Calculations on Nb7Rh6 (R-3m) with r2SCAN yield a V/N of 16.1 A^3/atom.